Simulation summary

Within GGA-PBEsol, CaZn2Si2 in P4/nmm is found to have a calculated band gap of 0.00 eV. Within LAK, TiO2 in P3_221, no. 154 is found to have a calculated band gap of 3.98 eV. When TiO2 (phase not stated) is measured, the band gap is 3.0 eV (bulk). Cd2Mg6S5Se3 in P3m1 (-1.5% biaxial strain in the (0001) plane) was studied in mBJ, where its calculated band gap equals 2.58 eV. SiGe11 in P3m1 (+0.75% uniaxial strain along [11-20]) was studied in DFT-LDA, where its calculated band gap equals 0.00 eV. InGaAsBi in R3m, no. 160 (in the InGaAsSb lattice) was studied in HSE, where its calculated band gap equals 0.00 eV. H2ZrTeO6 in R-3, no. 148 was studied in HSE06@PBE, where its calculated band gap equals 4.62 eV. Within HSE06@PBE, Mg2HgSeTe2 in I-4m2 (+2.4% biaxial strain in the (001) plane) is found to have a calculated band gap of 1.57 eV. wurtzite ZnS in P63mc (+1.5% uniaxial strain along [0001]) was studied in rev-vdW-DF2, where its calculated band gap equals 1.84 eV. In the lab, unstrained ZnS (2H, P63mc) shows a band gap of 3.91 eV (2 K, gap at Gamma). A nanosheet of TiF3 was studied in HSE, where its calculated band gap equals 2.92 eV. ordered CdS0.5Te0.5 in R3m, no. 160 was studied in PBEsol+D3, where its calculated band gap equals 0.00 eV. ordered GeTe0.5Se0.5 in Pmc2_1, no. 26 (-3.6% [100] uniaxial strain) was studied in B3PW91, where its calculated band gap equals 1.22 eV. TaNb2B2 in P4/mbm (+4.5% biaxial strain in the (001) plane, other dimensions held) was studied in vdW-DF-C09, where its calculated band gap equals 0.00 eV. Within GGA-PBE, Zn3SeTe2 in I-4m2, no. 119 is found to have a calculated band gap of 1.12 eV. ZnAl6SiN8 in Pm, no. 6 was studied in r²SCAN, where its calculated band gap equals 3.32 eV. Within TPSS, Cs2Au2Br5I in Fmm2 is found to have a calculated band gap of 0.63 eV. Within HSE, ordered Hf0.75Zr0.25S1.5Se0.5 in Pm, no. 6 (+4.5% biaxial strain in (001), no Poisson relaxation) is found to have a calculated band gap of 1.61 eV.